DFT results

Mo(110) (clean surface), Mo(CO)6 adsorbed on a full inhibitor layer of 1-hexyne (bound by BuCCH → C6H9* + ½ H2; 5.9 per nm²), less one molecule per cell,, 1.54 nm² cell, gas at 10 Pa | transition-state theory on optB88-vdW//r2SCAN+rVV10 (remark: not checked against measurements; with estimated vibrations) | log10 of the equilibrium fractional coverage by the intact molecule at 250 °C, ignoring reactions -7.5